First-principles data

Crystal, System, Theory, Remark, Energy of the substitutional Zr above the most stable state of Zr there [eV], Energy of the pair of substitutional Zr and a vacancy on Cu sites above the most stable state of Zr there [eV], Energy of the Zr interstitial or interstitialcy above the most stable state of Zr there [eV]
Zr diffusion along the coincidence interface of Cu(001) with TiN(001), "matched at 13:9 surface cells, rotated by 33.7°, TiN strained by 1.5% and 1.5%", RPBE, the same calculation in r2SCAN missed its lab check; an idealized interface, 0.09, 0.00, 0.16